First-principles data

1. hydroxylated α-cristobalite SiO2(101) (single silanols, 4.9 OH/nm²), band of the bend of OH bonded to Si and Sn (one mode per cell) at the reacting site after the step Sn-O-H* + HfCl4 → Sn-O-HfCl3* + HCl (earlier: SnCl4 binds at O-H and loses Cl as HCl, then H2O replaces the grafted group's Cl with OH, releasing HCl (three times)), computational cell 1.6 nm² in area: GGA-PBEsol (remark: not checked against measurements; the product may have lower forms) infrared intensity (per cell, field normal to the surface) 110 km/mol
2. 5-atom Nb cluster on the bare α-Al2O3(0001) surface, lowest-lying isomer found, unreacted with the support: rev-vdW-DF2 (remark: the same calculation in r2SCAN+rVV10 missed its lab check; the program warned about an electronic state) binding energy per atom against free atoms (positive if bound) 5.42 eV
3. aqueous cleavage of the Si-B bond of SiH2(OH)-BH3⁻ (a cluster model of boron-doped silicon) by HF with H3O⁺, reactants plus 3 explicit H2O, preformed etchant complex conc. 1 M, direct non-adduct route: B3LYP-D4/C-PCM (remark: this method missed its lab check) Gibbs energy rise at 25 °C (between the two points that set ωB97M-V's barrier) 51.4 kJ/mol
4. one Ag adatom on strained Cu(100) (εxx = εyy = +3%): transition-state theory on RPBE with r2SCAN+rVV10's prefactor (remark: not checked against measurements; the prefactor is assumed, and may be tenfold off) rate per path of exchange with a surface atom (25 °C) 1.8 s⁻¹, rate per path of exchange with a surface atom (100 °C) 490 s⁻¹, rate per path of exchange with a surface atom (250 °C) 300000 s⁻¹, rate per path of exchange with a surface atom (400 °C) 1e+07 s⁻¹
5. hydroxylated m-HfO2(-111) surface (OH coverage: 2.3 nm⁻² terminal, 2.3 nm⁻² bridging), band of the skeletal bend at CH bonded to two C and Hf (mixed with the bend of CH bonded to two C and Hf; skeletal bend at Hf bonded to 10 C, Cl and O; the higher in wavenumber of 2 such; 4 modes per cell) at the reacting site after the step O-H* + HfCp2Cl2 → O-Hf(C5H5)2Cl* + HCl, computational cell 1.3 nm² in area: r2SCAN+rVV10 (remark: such values missed their lab check in r2SCAN+rVV10; the product may have lower forms) harmonic wavenumber (intensity-weighted mean) 860 cm-1
6. isolated slab with 6 metal-atom layers built from bulk P21/c Hf0.5Zr0.5O2 in the (111) orientation, alternate Hf and Zr planes, no passivation, 2 Gd for Hf and 1 V_O per 49 Å² of cell area, dopants in the innermost layers: r2SCAN+rVV10 (remark: not checked against measurements) solution energy (taking up bixbyite Gd2O3 and giving off monoclinic HfO2) 0.680 eV per Gd, magnitude of the change on doping in the vacuum-level step 0.25 eV
7. F grain-boundary diffusion in fcc Rh along the Σ5 (310)[001] symmetric tilt boundary: r²SCAN (remark: this method missed its lab check) migration barrier of the pair of substitutional F and a vacancy on Rh sites (along [001]) 0.98 eV, migration barrier of the pair of substitutional F and a vacancy on Rh sites (along [1-30]) 1.12 eV, migration barrier of the interstitial F (along [001]) 1.52 eV, migration barrier of the interstitial F (along [1-30]) 1.02 eV
8. Nb/Zr(0001) (single adatom): transition-state theory on PBEsol (remark: the same calculation in r2SCAN+rVV10 missed its lab check on barriers) rate per path of hopping in the easiest direction (25 °C) 1.2e+09 s⁻¹, rate per path of hopping in the easiest direction (100 °C) 4.7e+09 s⁻¹, rate per path of hopping in the easiest direction (250 °C) 2.3e+10 s⁻¹, rate per path of hopping in the easiest direction (400 °C) 5.5e+10 s⁻¹
9. cubic SrTiO3 (Pm-3m) with F on 1.23% of the O sites (6.2×10²⁰ cm⁻³), periodic array of neutral dopants, at the undoped r2SCAN lattice, no spin-orbit coupling: TASK on r2SCAN geometries (remark: not checked against measurements; forms that distort the whole host were lower) number of free electrons per dopant 1
10. H2O + Al(OH)2(NHAlF(OH)(H2O))(H2O) = Al(OH)2(NH2)(H2O) + AlF(OH)2(H2O) (aqueous, left to right), 1 molar in pure water, molecules treated as undissociated, explicit solvent omitted: r2SCAN-D4/SMD//B3LYP-D4 (remark: checked against only a few measurements) Gibbs energy of reaction at 25 °C -28.7 kJ/mol
11. a-In2O3, O atom (bonded to 4 In; 3.10 Å from the defect) at interstitial H (charge -1; as a hydroxyl; nearest metals In at 2.4 Å, In at 2.6 Å, In at 2.6 Å, In at 2.9 Å and In at 2.9 Å): r²SCAN (remark: such values missed their lab check; a learned potential made the glass; it may ionize in a larger cell; metals trap two of the electrons, and in HSE06 such forms are almost never as stable as charge +1; includes a lasting rearrangement of the glass; the sign means little, as η is near 1) quadrupole coupling C_Q of ¹⁷O 1.58 MHz, field-gradient asymmetry η 0.93
12. w-AlN, complex of a native nitrogen interstitial and an yttrium-on-aluminum substitution, most stable configuration of each charge state: HSE (remark: not checked against measurements) change in formation energy at a hydrostatic volume change of -1.5% (charge 0) 434 meV, change in formation energy at a hydrostatic volume change of +1.5% (charge 0) -422 meV, change in formation energy at -2% biaxial strain in the (001) plane (charge 0) 1232 meV, change in formation energy at +2% biaxial strain in the (001) plane (charge 0) -1193 meV, change in formation energy at -1% strain under uniaxial stress along [100] in the most favourable orientation (charge 0) 203 meV, change in formation energy at +1% strain under uniaxial stress along [100] in the most favourable orientation (charge 0) -228 meV
13. non-crystalline In-Zn oxide of metal composition In:Zn = 1:3, O atom (neighbours Zn at 1.99 Å (which has 4 O), Zn at 2.00 Å (4 O), Zn at 2.06 Å (4 O), In at 2.20 Å (4 O); 2.74 Å from the defect) at an O vacancy (charge +2; the missing O was bonded to 1 In and 3 Zn; nearest metals Zn at 2.3 Å, Zn at 2.3 Å, Zn at 2.5 Å, In at 2.5 Å and Zn at 3.1 Å), broadening of 1 eV, energy axis shifted so the ZnO peak matches experiment: r2SCAN with a full core hole (remark: such values missed their lab check; a learned potential made the glass; includes a lasting rearrangement of the glass) onset of the O K-edge absorption (where the cross-section reaches 0.25 Mb) 531.54 eV, centroid of the O K-edge absorption (over 528 to 548 eV) 538.45 eV, peak energy of the O K-edge absorption (1st of 3 peaks) 533.1 eV, peak energy of the O K-edge absorption (2nd of 3 peaks) 536.6 eV, peak energy of the O K-edge absorption (3rd of 3 peaks) 540.8 eV
14. hydroxylated anatase TiO2(001) surface (4.7 terminal OH/nm²), Si atom (bonded to 3 H and N, and to O of the surface) of intact adsorbed trisilylamine, adsorbate coverage of 0.78 per nm²: PBEsol ΔSCF on r2SCAN+rVV10 geometries (remark: its lab check passed, but had no case like this; the real surface's full reconstruction is left out) core-level Si 2p3/2 binding energy (from the vacuum level of the adsorbate-free surface, calibrated to one measured line) 106.42 eV
15. Cl-terminated Si(100)-(2×1) (one Cl per dimer atom), N atom (in C6H18AlN3; bonded to 2 C and Al; one of 2 alike) of reacted Al(NMe2)3 (turned into C6H18AlClN3 (with Cl from the slab, on Si)), adsorbate coverage of 0.85 per nm²: r2SCAN+rVV10 (remark: other products may be lower) shortest bond length N-C 1.44 Å, longest bond length N-C 1.45 Å, bond length N-Al 1.79 Å, height above the adsorbate-free surface's top heavy atom 2.3 Å
16. 4H-SiC (#186), gold at an interstitial site, 4H polytype, charge 0, spin 1/2, about C1 symmetry, nucleus: Si with 4 C at 1.81 to 1.90 Å, 2.69 Å from the atom with the most spin: PBEsol on HSE06 geometries (remark: this charge is never the stable one; the isotropic part lacks core polarization) isotropic ²⁹Si hyperfine coupling a -24.9 MHz, axial ²⁹Si hyperfine coupling b (A∥ = a + 2b) -1.08 MHz
17. MoC (P-6m2), Hf migration by the vacancy mechanism, on Mo's site, paired with a vacancy of Mo, rich limits set by the pure elements or spontaneous vacancies, ignoring other compounds: RPBE on r2SCAN geometries (remark: the same calculation in r2SCAN missed its lab check; diffusion in real samples may be far faster) activation energy of diffusion with equilibrium vacancies (Mo-rich) 8.10 eV, activation energy of diffusion with equilibrium vacancies (C-rich) 7.73 eV
18. bare Ti(0001), surface Ti atom (bonded to 9 Ti, and to O and C of the adsorbate; level with the adsorbate-free surface's top heavy atom; one of 3 alike) beside reacted acetic acid (split into C2H3O (on Ti) and OH (on Ti)), coverage 0.84 per nm²: r2SCAN ΔSCF on r2SCAN+rVV10 geometries (remark: its lab check passed, but had no case like this; other products may be lower) core-level Ti 2p3/2 binding energy (from the Fermi level, calibrated to one measured line) 453.71 eV, core-level Ti 2p3/2 binding-energy shift (relative to the substrate's own line) -0.02 eV, initial-state part of the Ti 2p3/2 shift (relative to the substrate's own line) 0.06 eV, final-state (screening) part of the Ti 2p3/2 shift (relative to the substrate's own line) -0.08 eV
19. 2H-WSe2 (space group P63/mmc) with Cl replacing 1.56% of the Se atoms (5.0×10²⁰ cm⁻³), bulk layered, periodic doping with neutral dopants, undoped r2SCAN+rVV10 lattice constants kept, 3m site: r2SCAN+rVV10 (remark: not checked against measurements) mean nearest-neighbor distance of Cl 2.500 Å, displacement of Cl from the lattice site 0.08 Å, mean nearest-neighbor distance of the replaced atom in the undoped host 2.533 Å
20. rutile GeO2 (#136), technetium-on-germanium substitution, charge +2, spin 1/2, about D2h symmetry, nucleus: Ge with 6 O at 1.84 to 1.92 Å, 2.96 Å from the atom with the most spin, mean of 2 alike: DD-PBE0 on HSE06 geometries (remark: the isotropic part lacks core polarization) isotropic ⁷³Ge hyperfine coupling a -31.9 MHz, axial ⁷³Ge hyperfine coupling b (A∥ = a + 2b) -1.30 MHz
21. reaction MoO(PhEt)* → MoO* + PhEt* on Mo(321), PhEt: ethylbenzene: harmonic transition-state theory on r2SCAN+rVV10//rev-vdW-DF2 (remark: the same calculation in rev-vdW-DF2 missed its lab check on barriers; an adsorbate's ring lies on the surface, and has nearly left its metal) log10 of the forward rate constant in s⁻¹ (200 °C) 3.4, log10 of the forward rate constant in s⁻¹ (300 °C) 5.0, log10 of the forward rate constant in s⁻¹ (400 °C) 6.2
22. hexagonal La2O3, complex of an yttrium-on-lanthanum substitution and a silicon-on-lanthanum substitution, charge +1, atom: Si with 4 O at 1.64 to 1.68 Å, part of the defect: r2SCAN ΔSCF (remark: such values missed their lab check; the frozen core may make Si's shifts 10 to 20% too large) core-level Si 2p binding-energy shift (relative to Si on La's site at charge +1) -0.04 eV, initial-state part of the Si 2p shift (relative to Si on La's site at charge +1) -0.04 eV, final-state (screening) part of the Si 2p shift (relative to Si on La's site at charge +1) 0.00 eV
23. NbSi2 (#180), gold-on-silicon substitution, chemical-potential range limited by precipitation of the pure elements or by vacancies forming spontaneously, without other compounds as competing phases: RPBE on r2SCAN geometries (remark: not checked against measurements) solution energy (Nb-rich, Au from bulk Au) 0.84 eV, solution energy (Si-rich, Au from bulk Au) 1.63 eV
24. InP (F-43m), recoiling P atom, bonded to 4 In, 144-atom cell at 0 K, kicked about 3° off [100], 52° from pointing at a bonded neighbour, on a line that passes 1.9 Å from the In atom 4.5 Å ahead, one trajectory after a recoil of 10.9 eV: HSE06 on r2SCAN geometries (remark: not checked against measurements) potential energy over the perfect crystal's (at the trajectory's highest frame) 9.28 eV